Computed values

* SiI₂ adsorbed on Si-terminated Mo₃Si(110) precovered with 4.4 Cl per nm², surface cell area 1.35 nm²: rev-vdW-DF2 (remark: this method missed its lab check on clean surfaces) adsorption energy, with more negative values meaning stronger binding -2.90 eV
* the gas-phase dissociative ionization e⁻ + VPhCl3 → VCl3 + Ph⁺ + 2 e⁻: r²SCAN-D4//ωB97X-D3(BJ) (remark: not checked against measurements) 0 K thermochemical limit for the reaction 10.61 eV